With r²SCAN, we obtain for YRu (space group P63/mmc) a N(E) within ~0.2 eV of E$_{F}$ of 0.399 states/eV per atom and an average Fermi velocity of 6.861 10⁵ m/s.
Calculations on NbTi$_{3}$CN$_{3}$ (space group Amm2, No. 38) with r²SCAN yield a N(E) within ~0.2 eV of E$_{F}$ of 0.344 states/eV per atom, a Hill-averaged shear modulus G$_{H}$ of 194.7 GPa, an E$_{VRH}$ of 478.1 GPa, a Poisson's ratio from the Hill-averaged bulk and shear moduli of 0.228, a speed of sound (longitudinal, polycrystalline) of 9.555 km/s and a shear sound speed (polycrystalline) of 5.672 km/s.
Calculations on Sn$_{2}$Pd$_{4}$Mg$_{3}$ (space group P$\bar{3}$m1, No. 164) with r2SCAN-L yield a N(E) within ~0.2 eV of E$_{F}$ of 0.302 states/eV per atom.
Calculations on SrIrGe3 (space group I4mm) (+1.5% uniaxial strain along [110], other dimensions held) with optB88-vdW yield a N(E) within ~0.2 eV of E$_{F}$ of 0.338 states/eV per atom.